formula & space group & system & method & remark & result \\
\hline
the reaction Sc(N(CH3)2)3* → Sc(CH3NCH2)(N(CH3)2)2* + H* on Al/Sc-terminated Al3Sc(111) precovered with 5.4 C2H5 per nm² & - & 2.03 nm² cell & rev-vdW-DF2 & this method missed its lab check on clean surfaces' barriers; the barrier may be too high, as the path starts above the reactants' lowest state; it binds differently on the clean surface & energy of the transition state less that on the clean surface, both relative to the gas 2.34 eV \\
hydroxylated α-cristobalite SiO$_2$(101) (single silanols, 4.9 OH/nm²) & - & band of the Si-O stretch of OH bonded to Si (mixed with the bend of OH bonded to Si; motion of the slab's own bonds; the higher in wavenumber of 2 such; 2 modes per cell) at the reacting site before the step O-SiMe3* + AlMe2(OiPr) → O-AlMe(OiPr)* + SiMe4 (earlier: SiMe3(NMe2) binds at O-H and loses NMe2 as HNMe2), 1.6 nm² cell & DFT-PBEsol & - & mean length of the stretching bonds 1.635 Å \\
one adsorbed gold atom at a step with a triangular microfacet (B type) on the (111) surface of rhodium & - & - & transition-state theory on r2SCAN+rVV10 with PBEsol's prefactor & this method missed its lab check on barriers; the slab's magnetism may be an artefact & rate per path of hopping on the terrace (25 °C) 5.8e+09 s⁻¹; rate per path of hopping on the terrace (100 °C) 1.7e+10 s⁻¹; rate per path of hopping on the terrace (250 °C) 5.6e+10 s⁻¹ \\
the reaction RhCl(CO)2* → Rh(CO)2* + Cl* on Si-terminated MnP-type RhSi(011) (axes b < a < c) precovered with 7.6 Cl per nm² & - & 1.58 nm² cell & optB88-vdW//rev-vdW-DF2 & the same calculation in rev-vdW-DF2 missed its lab check on clean surfaces' barriers; the layer rearranges into a higher form than its reference, and a lower one may exist; an adsorbed state may be short-lived & activation barrier from the adsorbed reactant 0.07 eV \\
fluorinated α-Al2O3(0001), with 10.2 F per nm² & - & ligand transfer F* + AlCl(CH3)2 → CH3* + AlFCl(CH3), which hands CH3 to a top Al atom (originally bonded to 2 O and 2 F; already with 2 CH3 in place of as many F), 1.37 nm² cell & transition-state theory on RPBE//r2SCAN+rVV10 & r2SCAN+rVV10 missed its lab check on barriers; a lower path may exist; the barrier may be largely the molecule's release from another site; the products lie above the transition state; the starting surface has a lower form & log10 of the rate constant of crossing the barrier in s⁻¹ (from the adsorbed state, 150 °C) -27.9; log10 of the rate constant of crossing the barrier in s⁻¹ (from the adsorbed state, 250 °C) -20.3; log10 of the rate constant of crossing the barrier in s⁻¹ (from the adsorbed state, 350 °C) -15.2 \\
free-standing fluorite (Fm-3m) CeO$_2$(110) slab with 8 cation layers & - & with 1 × (3 O replaced by 2 N) on each face per 42 Å² cell & HSE06 on r2SCAN+rVV10 geometries & not checked against measurements; the k-mesh can miss a band edge & ionisation energy (mean of both faces) 4.77 eV; electron affinity (mean of both faces) 1.89 eV; calculated band gap (counting any surface states) 2.88 eV \\
a free-standing (0001) film of 7 cation layers cut from wurtzite (P63mc) ZnO & - & 2×2 cell, with 2 × (OH⁻ added on the positive face and H⁺ added on the negative face), doped with 1 Mg for Zn per 36 Å² cell, dopants in the middle layers & r2SCAN+rVV10 & not checked against measurements; sensitive to the arrangement of H; its sign can depend on which middle layer the dopants took & change on doping in the vacuum-level step (polarization's positive face minus polarization's negative face) 0.02 eV \\
β-Si3N4 & P63/m & Mg on Si's site next to Ti on Si's site, net spin 0 μB at charge 0 and 1 μB at charge -1, in a metastable form at charge -1 & DFT-HSE06 & other motions may carry the capture; the carrier moves to other atoms on the way, and a lower barrier may exist; one vibration describes it poorly; from an extrapolated curve; such barriers missed their lab check, and real ones can be far lower & Marcus capture barrier (electron capture at charge 0) 0.53 eV \\
uncovered Ge(100)-p(2×2) with buckled surface dimers & - & reaction BCl3 → BCl2* + Cl* (dissociative adsorption), 1.28 nm² cell & rev-vdW-DF2//r2SCAN+rVV10 & not checked against measurements & adsorption energy before reaction (negative if bound) -0.80 eV; reaction energy (from the separated reactants to the product) -1.03 eV; reaction energy (from the separated reactants to the product, at the best site found) -1.16 eV \\
Ag diffusion along the Cu(111)/Ta-terminated WC-type TaN(0001) coincidence interface & - & matched at 4:3 surface cells, rotated by 30°, TaN strained by -0.6% and -0.6% & RPBE & the same calculation in r2SCAN missed its lab check; an idealized interface & migration barrier of the pair of substitutional Ag and a vacancy on Cu sites (along [-101]) 0.64 eV; migration barrier of the pair of substitutional Ag and a vacancy on Cu sites (along [1-21]) 0.64 eV \\
Mo(N(CH3)2)4 adsorbed on Si-terminated tetragonal MoSi2(112) precovered with 6.1 Cl per nm² & - & 1.65 nm² cell & optB88-vdW//rev-vdW-DF2 & the same calculation in rev-vdW-DF2 missed its lab check on clean surfaces; the surface itself rearranges; includes a transfer of charge that depends on the cell, and is probably overstated; an adsorbed state may be short-lived; the search may have missed a lower arrangement of the layer; may include a further rebuilding of the surface; the clean surface was searched harder than the layer; it binds differently on the clean surface & change in adsorption energy from the clean surface (positive if weaker) 1.09 eV \\
interstitial O$_2$ molecule in amorphous In-Ga-Zn oxide (In:Ga:Zn = 1:1:2) & - & at a site beside a void where it rests at charge 0 as a triplet O2 molecule, with O bonded to Zn at 2.38 Å, Zn at 2.41 Å, and O bonded to no metal & DFT-HSE06 & a learned potential made the glass; not checked against measurements, and a related check on crystals missed; one site in one model & effective correlation energy U -0.14 eV \\